Computed values

r2SCAN+rVV10 run on clean (111) surface of iridium, Cl atom (bonded to 3 Ir of the surface; one of 2 alike) of the adsorbed product of the step TiCl3* → TiCl2* + Cl* (earlier: TiCl4 dissociates at its bond to Cl), adsorption density 0.98 nm⁻² (remark: the product may have lower forms) finished: shortest adsorbate–surface Cl–Ir distance = 2.44 Å, maximum Cl–Ir bond distance to the substrate = 2.55 Å, vertical distance above the highest heavy atom of the adsorbate-free surface = 1.9 Å